HSE06 on r²SCAN geometries run on SiC in F4̄3m, C-site S in the core of the 90° C-core Shockley partial, Burgers vector 1/6⟨112⟩, line along ⟨110⟩, glide plane (111), core structure: glide set, with the double-period reconstruction, one defect per 12.3 Å of line (remark: not checked against measurements) finished: equilibrium charge state q at the dislocation core for E_F = E_VBM + E_g/2 = 2 e, stable q (bulk site, E_F − E_V = E_g/2) = 2 e, Fermi level above the bulk VBM at which the defect at the core changes between charge states +2 and +1 = 1.33 eV, Fermi level above the bulk VBM at which the defect at the core changes between charge states +1 and 0 = 1.90 eV
HSE run on m-HfO₂, substitutional Zr on the Hf site paired with substitutional Ta on the Hf site (Zr(Hf)–Ta(Hf)), charge 0, spin 1/2, about C1 symmetry, nucleus: Hf with 7 O at 2.04 to 2.25 Å, 3.42 Å from the atom with the most spin (remark: hardly checked against measurements for such a metal; the isotropic part lacks core polarization) finished: isotropic component of the ¹⁷⁷Hf hyperfine tensor = 23.8 MHz, dipolar ¹⁷⁷Hf hyperfine coupling constant T (A∥ = a_iso + 2T) = -0.48 MHz
B3LYP-D4/C-PCM run on second intermediate in the aqueous oxidation of the Si-Ge bond of Si(OH)-Ge at a corner of a ten-atom cage cut from silicon and capped with H, as on a (111) face, with Si elsewhere (a cluster model of SiGe) by H2O2, 3 further explicit waters, etchant at 1 mol/L, multistep oxidation; at this point: adduct finished: Si(central)–Ge(leaving) bond length = 2.530 Å
r²SCAN ΔSCF on r²SCAN+rVV10 geometries run on clean (0001) surface of cobalt, S atom (bonded to 2 H, and to 2 Co of the surface) of intact adsorbed H2S, at a coverage of 1.19/nm² (remark: not checked against measurements; at best metastable, as a reacted form is lower) finished: XPS chemical shift of S 2p3/2 vs. S bonded to 2 H in H₂S(g) (adsorbate-free surface work function added) = -1.17 eV, S 2p3/2 binding-energy shift excluding final-state relaxation, with the pre-adsorption surface work function added (reference: S bonded to 2 H in gas-phase H₂S) = 2.74 eV, final-state (FS) term of the S 2p3/2 CLS (ref. S bound to 2 H in H₂S gas, adsorbate-free surface WF added) = -3.91 eV
r²SCAN+rVV10 run on tetragonal SrTiO₃(001) exposing a bare SrO surface plane, etch step SF4(g) → F (on 2 Sr) + F (on 3 Sr and 1 Ti) + SF2 (on 2 O and 2 Sr), with the surface's Ti-O, Sr-O and Sr-O parted (SF4 breaking its S-F bond), 1.21 nm² surface cell (remark: the saddle covers only a later part of the step) finished: ΔZPE‡ (separated reactants → TS) = -0.01 eV
rev-vdW-DF2 run on reaction W(C₆H₆)₂(g) + 6 O₂(g) → W(s) + C₆H₆(g) + 6 CO₂(g) + 3 H₂(g) (remark: this method missed its lab check, putting depositions too far uphill) finished: reaction energy (electronic) = -26.06 eV, reaction free energy at 200 °C with each gas at 1 bar = -28.09 eV, reaction free energy at 300 °C with each gas at 1 bar = -28.45 eV, reaction free energy at 400 °C with each gas at 1 bar = -28.82 eV
r²SCAN+rVV10 run on antipolar orthorhombic Pbca HfO₂ with cation fractions of 3.12% magnesium and 3.12% molybdenum, stress-free, Hf₃₀MgMoO₆₄ SQS supercell, one configuration finished: volume per cation = 32.73 Å^3
RPBE//rev-vdW-DF2 run on NH2NH adsorbed on Mo(321) precovered with 2.4 (Cp) per nm², 1.67 nm² cell (remark: the same calculation in rev-vdW-DF2 missed its lab check on clean surfaces; the layer has a lower arrangement that the search missed; the clean surface's cell may differ in width) finished: adsorption energy relative to that on the clean surface (positive = destabilized) = 0.79 eV
r²SCAN on HSE06 geometries run on α-Al₂O₃, substitutional F on the O site paired with substitutional Cl on the O site (F(O)–Cl(O)), charge +1, spin 1/2, about C1 symmetry, nucleus: F with 2 Al at 1.77 to 1.81 Å, part of the defect, 2.51 Å from the atom with the most spin (remark: this charge is never the stable one) finished: Voronoi spin population of the atom = 0.146 electrons
GGA-PBEsol run on Au/Re(0001) (single adatom, B step, triangular microfacet) finished: ΔE(terrace → step foot) = -0.497 eV
rev-vdW-DF2 run on Hf(NH₃)F₄* dissociation to Hf(NH₂)F₄* + H* on the HfN(100) surface exposing both Hf and N finished: N-H bond length in the transition state (breaking bond) = 1.34 Å, TS imaginary mode frequency with a frozen slab (absolute value) = 1310 cm^-1, net Bader charge on the adsorbate in the activated complex = -0.85 e, ZPVE correction to the forward barrier height = -0.17 eV
HISS run on interstitial oxygen in amorphous In₂O₃, at a site where it rests at charge 0 as a peroxide ion, with O bonded to In at 2.20 Å, In at 2.49 Å, In at 2.58 Å, In at 2.65 Å, and O bonded to In at 2.21 Å, In at 2.27 Å, In at 2.31 Å, Fermi level at the conduction band minimum, against ½O2 (remark: a learned potential made the glass; not checked against measurements, and a related check on crystals missed; a single hole may be bound too weakly; one site in one model; a lower form of another sort isn't counted) finished: defect formation energy E^f[X^q] for q = -1 = 0.58 eV
HSE06//r²SCAN+rVV10 run on α-quartz SiO2(10-10) with 7.6 vicinal silanols per nm², after replacing 2.3 OH per nm² by F, reaction OH(surface) + 1/2 F2(g) → F(surface) + 1/2 O2(g) + 1/2 H2(g), 1.31 nm² surface cell (remark: not checked against measurements) finished: avg. reaction energy, zero to current coverage = -0.50 eV
r²SCAN run on amorphous In-Ga-Zn-O (In:Ga:Zn = 1:3:2), O atom (bonded to 2 Ga and 2 Zn; 3.43 Å from the defect) at interstitial H (charge -1; as a hydroxyl; nearest metals Zn at 2.4 Å, Ga at 2.4 Å, In at 2.7 Å, Zn at 2.8 Å and Zn at 2.8 Å) (remark: not checked against measurements; a learned potential made the glass; metals trap two of the electrons, and in HSE06 such forms are almost never as stable as charge +1; without the cell's charged background, about 0.2 eV higher per unit of positive charge; with the core hole its sign may differ) finished: initial-state O 1s binding energy relative to the average for oxygen in the defect-free film = 0.27 eV, O 1s binding energy shift without final-state effects, relative to the same atom in the absence of the defect = -0.14 eV
binary-encounter-Bethe (BEB) theory on G0W0 levels//ωB97X-D3(BJ) run on gaseous CdBr2, name: cadmium dibromide (remark: not checked against measurements) finished: total electron impact ionisation cross-section at 12 eV = 0.673 Å², total electron impact ionisation cross-section at 15 eV = 2.90 Å², total electron impact ionisation cross-section at 20 eV = 5.87 Å², total electron impact ionisation cross-section at 30 eV = 9.77 Å², total electron impact ionisation cross-section at 50 eV = 12.5 Å², total electron impact ionisation cross-section at 70 eV = 12.8 Å²
harmonic transition-state theory on optB88-vdW//rev-vdW-DF2 run on the reaction CH3CH(CH3)OH* → CH3CH(CH2)OH* + H* on Ru(0001) precovered with 5.9 Cl per nm², 1.02 nm² cell (remark: the same calculation in rev-vdW-DF2 missed its lab check on clean surfaces' barriers; may be too fast, as any rise to the separated fragments isn't counted) finished: log10(k_1/s⁻¹), forward step, T = 200 °C = 4.3, log10(k_1/s⁻¹), forward step, T = 300 °C = 5.6, log10(k_1/s⁻¹), forward step, T = 400 °C = 6.5